HfGeSi₄N₈ (Pm) | DFT-PBEsol | formation energy referenced to the Pm phases of GeSi₂N₄ and HfSi₂N₄ 18.49 meV per atom